First-principles data

[DFT-r2SCAN] KNaAg2(CO3)2 (No. 1): crystallographic density D_x = 4.07 g/cm³, E_coh = 4.69 eV per atom